DFT results

According to HSE, the (100) surface of barium copper tin antimonide BaCuSnSb [Cmcm] (slab thickness = 11.8 Å) has a near-Fermi-level density of states (DOS, window half-width ≈ 0.2 eV) of 0.432 states/eV per atom.

According to r²SCAN, substitutional gold in hexagonal close-packed aluminum (sublattice concentration 1/36) (remark: doubtful) has a near-Fermi-level density of states (DOS, window half-width ≈ 0.4 eV) of 0.356 states/eV per atom.

According to r²SCAN, Mn2Fe3Pt2Ni3 [P4mm] (remark: not the ground state) has a near-Fermi-level density of states (DOS, window half-width ≈ 0.2 eV) of 0.735 states/eV per atom, a spin polarization near the Fermi level of -58.01 % and a largest single-site spin moment (m_max) of 4.071 Bohr magnetons.

According to GGA-PBEsol, the (100) surface of Mg7Sn intermetallic [I4/mmm] (slab thickness = 11.2 Å) has an E_vac − EF of 3.80 eV.